DFT-HSE06 run on Mn4Si7 (P-4c2) finished: formation energy per atom = 0.09 eV atom⁻¹; vs observed: formation enthalpy = -308.5 kJ/mol (298 K)
DFT-r2SCAN run on Rb2LiYH6 (Fm-3m, #225) finished: total magnetic moment per atom = 0.00 μ_B/atom
r2SCAN+rVV10 run on Ca3Pb4Se7 (R3) finished: highest hole effective mass in any crystal direction = 0.58 m₀, VB1–VB2 splitting at the VBM = 0.42 eV, minimum splitting between the top two valence bands near the VBM = 0.20 eV, energy separation between the VBM and the opposite-spin valence band edge = 0.00 eV
DFT-r2SCAN run on monoclinic lithium nitridoborate finished: electronic dielectric permittivity εel (r2SCAN meta-GGA) = 3.54
HSE06+MBD-FI (on r2SCAN+rVV10's structures, with its gain from restacking) run on NbPo2 (P63/mmc), scheme: MBD-FI, parts: layers finished: interlayer binding energy (HSE06+MBD-FI) = 20.9 meV/Å^2
r2SCAN+rVV10 run on CdGa2SiAs4 (I-4, #82) finished: atomic volume = 23.1 Å³/atom
DFT-HSE06 run on SrGa4O7 (C2/c) finished: calculated minimum direct energy gap = 4.36 eV
derived from HSE06, and from the study of doping limits (r2SCAN+rVV10, against HSE06's band edges) run on titanium trisulphide (P2_1/m, #11) finished: doping-limit window width = 2.76 eV
DFT-r2SCAN run on NaSc6OsI12 (R-3) (remark: the magnetic order is undecided) finished: highest magnetic moment on any atom = 0.24 μ_B, magnetic polarization J = 0.00 T
r2SCAN with spin-orbit coupling run on ThTe4 (P4/nbm), temperature: 300, doping: 20 finished: electron conductivity effective mass m*c (n = 10²⁰ cm⁻³, T = 300 K) = 0.66 m₀, maximum n-type power factor at 300 K (τ = 10 fs) = 51.0 μW/(cm K²), best-axis power factor S²σ at optimal electron doping at 300 K for a relaxation time of 10 fs = 75.0 μW/(cm K²), inertial (conductivity) effective mass at 300 K with 10²⁰ holes/cm³ = 0.94 m₀, (S²σ)_max for hole doping (CRTA, τ = 10 fs, T = 300 K) = 4.3 μW/(cm K²), p-type PF_max (best axis, 300 K, τ = 10 fs) = 5.6 μW/(cm K²)
r2SCAN+rVV10 run on Tl4TiO4 (I-4) finished: atomic volume = 19.8 Å³/atom
r2SCAN+rVV10 run on KW3Te3 (P6_3/m, #176), (21-30) slab finished: vacuum work function = 3.51 eV
DFT-r2SCAN run on Sm9Si2As8 (R-3m, #166) finished: bulk modulus B0 = 80 GPa
DFT-HSE06 run on Y3AlO6 (Cmc2_1, #36) finished: formation energy per atom = -3.58 eV atom⁻¹
DFT-r2SCAN run on ZrGa2 (Imma, #74), (011) slab finished: γ_surf = 1.35 J/m2
r2SCAN+rVV10 run on LiVSiS3 (P-31m, #162) finished: formation energy per atom = -1.17 eV atom⁻¹
r2SCAN+rVV10 run on Nb2MoO8 (Cmcm, #63) finished: atomic volume = 13.8 Å³/atom
DFT-r2SCAN run on ScZr2N2Te (P6_3/mmc, #194) finished: bulk modulus B0 = 167 GPa
DFT-r2SCAN run on HfPt3Ag2 (P4mm, #99) finished: bulk modulus B0 = 178 GPa
DFT-r2SCAN run on Na2Ir3O8 (C2/m) finished: highest magnetic moment on any atom = 0.57 μ_B, magnetic polarization J = 0.00 T, energy of the lowest non-ferromagnetic order relative to the ferromagnetic state = -44 meV per magnetic atom
DFT-HSE06 run on AgGaGe2O6 (C2/c, #15) finished: calculated minimum direct energy gap = 3.27 eV, calculated energy gap including spin-orbit interaction = 3.10 eV
DFT-r2SCAN run on TaFeGe (F-43m, #216) finished: atomic volume = 15.8 Å³/atom
DFT-r2SCAN run on La6N5F (C2/m, #12) finished: crystal density = 6.92 g/cm³, E_hull (compound itself excluded from the hull) = -32 meV per atom, cohesion energy = 5.87 eV atom⁻¹, density of states at the Fermi energy = 0.25 per eV per atom
DFT-HSE06 run on LaAlS3 (C2/c, #15) finished: calculated minimum direct energy gap = 3.57 eV, calculated energy gap including spin-orbit interaction = 3.50 eV